First-principles data

r2SCAN gives Zr₃Cu₂Zn₇ (space group R3̄m) a saturation magnetisation μ_0M_s of 0.16 T and a P(EF) of -22 %.
r2SCAN+rVV10 predicts that CoSn3Te (space group P21) has a saturation magnetisation μ_0M_s of 0.009 T and a P(EF) of 11 %.